Computed values

4H-SiC (P63mc, #186), C_i-O_i complex, spin magnetic moments of 1 and 0 μB in charge states +1 and 0, respectively by r²SCAN + one-dimensional multiphonon theory with HSE06 coupling (remark: from an extrapolated curve; such values missed their lab check badly, and real capture can be far faster) -> direct MPE hole capture cross section at 300 K (initial charge 0) 8.5e-17 cm²
(10-10) surface of LaCl3, reaction La(tfac)* + 2 Cl* → La vacancy + LaCl2(tfac)(g) (tfac = trifluoroacetylacetonate) at a top La atom (originally bonded to 8 Cl), 1.96 nm^2 surface supercell by r²SCAN+rVV10 (remark: not checked against measurements) -> energy change on desorption of the etch product 4.55 eV
amorphous indium-zinc oxide (2:1 In:Zn), In atom (bonded to 6 O; to 5 O without the defect; 2.92 Å from the defect) at interstitial H (charge +1; as a hydroxyl; nearest metals Zn at 2.3 Å, Zn at 2.4 Å, In at 2.7 Å, Zn at 2.9 Å and In at 2.9 Å) by LAK on r²SCAN geometries (remark: such values missed their lab check, which had only other elements; a learned potential made the glass) -> nuclear quadrupole interaction constant C_Q(¹¹⁵In) -167 MHz
polar orthorhombic (Pca21) Hf0.5Zr0.5O2 with Sr on 3.12% of the cation sites and compensating vacancies on 1.56% of the O sites, (111) film at 0% biaxial strain, one quasi-random Zr16Hf15SrO63 cell, uniform polarization reversal with the polar and spacer layers swapping roles by DFT (PBEsol) (remark: not checked against measurements) -> polarization switching barrier 55.6 meV per formula unit, relative energy of the reversed state (initial state = 0, dopants not redistributed) 20.1 meV per formula unit, spontaneous polarisation along c, taken as half the switched charge 49.7 μC cm⁻²
adsorbed I atom on the Si-terminated Mo3Si(110) surface precovered with 17.7 Mo atoms/nm², cell cross-section 1.35 nm^2 by r²SCAN+rVV10//rev-vdW-DF2 (remark: the same calculation in rev-vdW-DF2 missed its lab check on clean surfaces) -> adsorption energy, with more negative values meaning stronger binding -4.60 eV, change in adsorbate binding energy from the clean surface (positive = weakened, negative = strengthened) -2.04 eV
an O vacancy in amorphous In2O3, 180-atom sample no. 4 by HISS (remark: a learned potential made the glass; not checked against measurements) -> long-range migration barrier from the lowest-energy site, charge state +2 1.66 eV
Al/Ir-terminated IrAl(110) with one Ir atom 4.4 Å below the surface replaced by Nb by BEEF-vdW on rescaled rev-vdW-DF2 geometries (remark: the same calculation in rev-vdW-DF2 missed its lab check on pure metals) -> Nb-for-Ir substitution energy vs. solid niobium and iridium 2.64 eV
m-ZrO2 (-111) slab in vacuum (P21/c, 6 cation layers), clean surfaces, 1 Ba substituting for Zr and 1 O vacancy per 44 Å² cell, dopants in the subsurface (second) cation layer by PBEsol on r²SCAN+rVV10 geometries (remark: not checked against measurements) -> Ba solution energy with rock-salt BaO as the Ba source and monoclinic ZrO2 as the sink 1.299 eV per Ba, change in E_vac(dopant side) − E_vac(far side) due to doping -0.37 eV
elementary step SiH3Cl* → SiH3* + Cl* on the Ni/Si-terminated NiSi(111) surface precovered by 1.3 iPr-amd nm⁻², 1.54 nm² cell, iPr-amd: N,N'-diisopropylacetamidinate by r²SCAN+rVV10//rev-vdW-DF2 (remark: not checked against measurements; an adsorbed state may be short-lived) -> energy of reaction with all species adsorbed separately -1.35 eV
a shorted capacitor of polar (Pca21) Hf0.5Zr0.5O2 (001) between O-ended RuO2(100) electrodes, 8 cation planes thick, ordered alloy, rutile RuO2 strained to fit the film, abrupt single-domain model, polarization counted from cubic fluorite, with 1/2 O added and 1/2 H added for each outermost cation at its top interface, at the bottom electrode by PBEsol with a finer k-mesh on r²SCAN+rVV10 geometries (remark: the same calculation in r2SCAN+rVV10 missed its lab check; sensitive to spin; includes any change in the interface's bonding) -> electron barrier with polarization pointing away from the electrode minus that with it pointing toward the electrode 1.38 eV
zinc-blende GaAs (F-43m), Au on Ga's site, net spin 1 μB at charge -1 and 0 μB at charge -2 by HSE06 hybrid DFT (remark: from an extrapolated curve; such barriers missed their lab check, and real ones can be far lower) -> hole capture barrier E_b (classical, CCD, initial charge state q = -2) 0.86 eV
hexagonal La2O3 (P-3m1), Hf on La's site next to a vacancy of O, charge -2, spin 3/2, on the O site with 4 La at a mean 2.39 Å, about C3v symmetry, nucleus: Hf with 3 O at 2.02 Å, part of the defect, 3.41 Å from the atom with the most spin by PBEsol on HSE06 geometries (remark: hardly checked against measurements for such a metal; the ground state is unsure; the isotropic part lacks core polarization) -> isotropic hyperfine coupling constant of ¹⁷⁷Hf -47.4 MHz, dipolar ¹⁷⁷Hf hyperfine coupling constant T (A∥ = a_iso + 2T) 0.61 MHz
a free-standing (011) film of 8 cation layers cut from monoclinic (P21/c) Hf0.5Zr0.5O2, Hf and Zr in alternate planes, with 3 HF taken up on each face per 38 Å² cell by one-shot HSE06 on r²SCAN+rVV10 orbitals and geometries (remark: not checked against measurements) -> surface energy (mean of both faces, relative to the crystal and free HF at 0 K) -0.86 J m⁻², ΔE vs. bulk m-phase (P21/c) and free HF at 0 K -253.7 meV per cation, reaction energy per HF taken up by the bare film (negative if exothermic) -1.886 eV
extra molybdenum atom in amorphous SiOₓ where x = 1.75, total cell charge +3, mean over cells of the lowest-energy site by r2SCAN meta-GGA (remark: the glass is a bond-switching model) -> spin moment of the whole cell (N↑ − N↓) 3 μB
reaction Si(CH3)3* → Si(CH3)2* + CH3* on Al/Cu-terminated η2-CuAl(001) (axes b < c < a) by rev-vdW-DF2 (remark: this method missed its lab check) -> E_a from the adsorbed reactant 0.86 eV
14.4 O per nm² adsorbed on fully Cl-capped Ge(111) (one Cl on every topmost Ge), 1.25 nm^2 surface supercell by r²SCAN+rVV10 (remark: a rebuilt layer, which a real surface needn't reach) -> number of cleaved back bonds in the supercell 21
F on O's site in amorphous Ga-Zn oxide (Ga:Zn = 1:1), at an O site originally bonded to Ga at 1.85 Å, Ga at 1.86 Å, Ga at 1.87 Å by HSE06 hybrid DFT (remark: a learned potential made the glass; not checked against measurements; one site in one model) -> energy of the oxygen vacancy filling reaction with half a molecule of F2 (defect charge 0 unfilled and +1 filled, Fermi level at the conduction band minimum, negative if favoured) -3.59 eV, energy of the oxygen vacancy filling reaction with half a molecule of F2 (defect charge +2 unfilled and +1 filled, Fermi level at the conduction band minimum, negative if favoured) -5.42 eV
C2H2 on the fully Si–H terminated Si(111) surface, undissociated, 0.87 molecules/nm² by RPBE-D3//r²SCAN+rVV10 (remark: not checked against measurements) -> E_ad (negative values indicate attraction to the surface) -0.12 eV
hydroxylated wurtzite ZnO(0001) with 5.6×10¹⁴ cm⁻² bridging OH groups, reaction O-GaCl2* + H2O → O-GaCl(OH)* + HCl (co-reactant's ligand exchange; following O-H* + GaCl3 → O-GaCl2* + HCl; the grafted Ga is bonded to one O and one OH of the surface), periodic surface cell, 1.08 nm² by r²SCAN+rVV10 (remark: this method missed its lab check on barriers; the barrier may be largely the molecule's release from another site; the path ends above the lowest product, and the step's own rise may be far lower; the polar slab has an unscreened field; the products lie above the transition state; the reference surface relaxed to a lower form; the saddle covers only part of the step) -> overall reaction barrier, maximum energy rise from any state to a subsequent state, including product desorption 2.97 eV
amorphous indium gallium zinc oxide with an atomic ratio of In:Ga:Zn = 1:2:1, H atom (of a hydroxyl; nearest O at 0.994 and 1.81 Å; its O has Ga at 2.03 Å (which has 5 O), Zn at 2.04 Å (4 O), In at 2.16 Å (6 O)) at interstitial H (charge +1; as a hydroxyl; nearest metals Zn at 2.4 Å, Ga at 2.5 Å, In at 2.7 Å, Zn at 2.8 Å and Zn at 2.9 Å) by r2SCAN meta-GGA (remark: such values missed their lab check, which had only other elements; a learned potential made the glass) -> electric quadrupole coupling constant C_Q of the ²H nucleus 0.210 MHz, quadrupolar asymmetry parameter η_Q 0.01
amorphous indium-zinc oxide (1:3 In:Zn), Zn atom (bonded to 4 O; 2.59 Å from the defect) at interstitial H (charge -1; as H on metal; nearest metals Zn at 1.6 Å, Zn at 1.7 Å, Zn at 2.0 Å, Zn at 2.6 Å and Zn at 3.4 Å) by HSE06 on r²SCAN geometries (remark: such values missed their lab check; a learned potential made the glass; usually not the lowest form at this charge) -> ⁶⁷Zn quadrupole coupling C_Q (eQV_zz/h) -21.0 MHz
β-Si3N4(10-10) surface terminated with 4.5 NH2 and 4.5 NH per nm², band of the N-H stretch of hydrogen-bonded NH bonded to two Si (one mode per cell) at the reacting site after the step N-H* + SiMe3(NMe2) → N-SiMe3* + HNMe2, supercell cross-section 1.3 nm² by rev-vdW-DF2 (remark: not checked against measurements; the product may have lower forms) -> IR intensity per cell with the field normal to the surface 1.0 km/mol
aqueous Si(CH=CH2)(CH3)2-OSiH3, before any attack on the bond shown by the dash by ωB97M-V/SMD//B3LYP-D4 -> Wiberg bond index (WBI) for the Si-O bond to the departing group 0.71, partial charge on the central Si from IAO population analysis 1.57 e, q_IAO(leaving O) -1.01 e, E_HOMO -9.855 eV, lowest unoccupied molecular orbital (LUMO) energy (state may be diffuse) 1.034 eV
α-As2Te3 (C2/m), Pd on As's site, on the 4i site with 6 Te neighbours at a mean 2.87 Å, in the growth that favours it most, with chemical potentials relative to the elements of -1.05 eV for Pd and -0.02 eV for As by r²SCAN+rVV10 with HSE06 band edges (remark: not checked against measurements) -> formation energy E_f of the defect with charge +1 for a Fermi level at the top of the valence band 0.13 eV, formation energy E_f of the defect with charge 0 for a Fermi level at the top of the valence band 0.65 eV, formation energy E_f of the defect with charge -3 for a Fermi level at the top of the valence band 3.32 eV, defect formation enthalpy with the Fermi energy at midgap 0.51 eV
the reaction TiCl4* + SiI3* → TiCl3* + SiClI3* on Si/Ti-terminated Ti5Si3(0001) by rev-vdW-DF2 (remark: this method puts whole depositions too far uphill; the program warned about an electronic state; an adsorbed state has a lower form, perhaps behind a barrier; a pose with a barely broken bond is lower) -> energy of reaction with all species adsorbed separately 1.22 eV
substitutional N on an O site near the amorphous HfO2/amorphous In2O3 interface, within non-crystalline In2O3, 0.6 Å from interface no. 1 by HSE06 hybrid DFT (remark: one site in one model; one charge is only metastable; the glass itself may hold the carrier; this method missed its lab check) -> E_t − E_v (0/-1), a-In2O3 2.20 eV
clean rutile TiO2(110), ordered monolayer of the phosphonic acid C11H25O3P (R-PO(OH)2 → RPO3H* + H*, R = undecyl, H* on a surface anion), packing density 5.23 molecules/nm², 2 per supercell by rev-vdW-DF2 (remark: not checked against measurements; sensitive to the slab's thickness; not every molecule is bonded to the surface; protons moved, so the layer isn't quite the equation's product) -> grafting energy per molecule from the vapour onto the ungrafted surface (favourable when negative) -2.69 eV, area-normalised energy of reaction between the uncoated substrate and the vapour (negative when exothermic) -14.1 eV/nm²
single Ni adatom at an A step (with a square microfacet) of Au(111) by RPBE (remark: the same calculation in r2SCAN+rVV10 missed its lab check on metal adatoms) -> adatom adsorption energy at the lower step edge, referenced to the isolated atom (negative if bound) -3.149 eV
gas-phase fragmentation Nb(i-C3H7)F4 → NbF4 + i-C3H7 by B2GP-PLYP-D3(BJ)//ωB97X-D3(BJ) (remark: not checked against measurements) -> BDE(0 K) 2.17 eV
gaseous Y(NHMe)3, name: tris(methylamido)yttrium by binary-encounter-Bethe (BEB) theory on G0W0 levels//ωB97X-D3(BJ) (remark: not checked against measurements) -> total electron impact ionisation cross-section at 50 eV 22.4 Å², total electron impact ionisation cross-section at 70 eV 23.4 Å², total electron impact ionisation cross-section at 100 eV 22.7 Å², total electron impact ionisation cross-section at 200 eV 17.8 Å², total electron impact ionisation cross-section at 500 eV 10.4 Å², total electron impact ionisation cross-section at 1000 eV 6.28 Å²
single-electron reduction of neutral [WO2F(OH)(H2O)2] to [WOF(OH)3]⁻ with dissociation of H2O (aq) by LC-ωPBE-D3(BJ)/SMD//B3LYP-D4 with no outer waters and a literature proton hydration energy (remark: the same calculation in ωB97M-V/SMD missed its lab check; the method's mean absolute error on like measurements is 0.44 V) -> E°_red (vs. SHE) -0.47 V
monoclinic HfO2 (P21/c), Lu on Hf's site next to W on Hf's site, in its lowest form at each charge by HSE06 hybrid DFT (remark: not checked against measurements) -> acceptor ionization energy (0/-) 3.71 eV, ∂(ε(0/-1) − E_VBM)/∂P 14 meV/GPa, pressure dependence of the (0/-1) level depth below E_C, d(E_C − E_T)/dP -14 meV/GPa